Calculated properties

With HSEsol, we obtain for zinc blende GeSi a theoretical bandgap energy of 1.04 eV. Experiment gives Si0.5Ge0.5 (alloy, amorphous) an optical gap of 1.45 eV (film, hydrogenated a-Si,Ge:H, about 50 at.% Ge, glow discharge, Tauc plot).
Calculations on a (010)-oriented surface of zirconium oxide (ZrO2) (Pnma) (6.8 Å film) with PBE0@PBE yield a theoretical bandgap energy of 6.08 eV. Experiment gives bulk ZrO2 (phase not stated) a band gap of 5.7 eV (approximate).